Computed values

Crystal  Case  Theory  d_min(N–Ru), adsorbate N to surface Ru [angstrom]  r(N–H) within the adsorbate [angstrom]  r(N–N) within the adsorbate [angstrom]
NH₂NH on O/Ru(0001) at an O precoverage of 11.8 atoms/nm²  slab area 1.02 × 10⁻¹⁴ cm² per cell  rev-vdW-DF2  2.09  1.03  1.44